Simulation summary

Calculations on Ni2AgSn [#225] (+1.2% biaxial strain in the (110) plane) with PBEsol yield a calculated energy gap of 0.00 eV.

In the lab, Cs2TeI6 (Fm-3m) shows an optical gap of 1.59 eV (approximate, UV-visible diffuse reflectance). With HSE06@PBE, we obtain for vacancy-ordered double perovskite cesium tellurium iodide a calculated energy gap of 1.76 eV.